Ba$_{8}$Al$_{16}$O$_{31}$ [C2] / r2SCAN / crystal density 4.07 g/cm^3 / E$_{hull}$ (compound itself excluded from the hull) 14 meV per atom / cohesion energy 6.21 eV per atom
VTe4 [P4/mcc] / r2SCAN+rVV10 / crystal density 6.35 g/cm^3 / E$_{hull}$ (compound itself excluded from the hull) 86 meV per atom / cohesion energy 3.23 eV per atom
CoSc2RhTe2 [P-4m2] / r2SCAN / crystal density 7.22 g/cm^3 / E$_{hull}$ (compound itself excluded from the hull) 106 meV per atom / cohesion energy 4.77 eV per atom
Po2Te3 [P3121] / r2SCAN+rVV10 / crystal density 7.51 g/cm^3 / E$_{hull}$ (compound itself excluded from the hull) -13 meV per atom / cohesion energy 2.50 eV per atom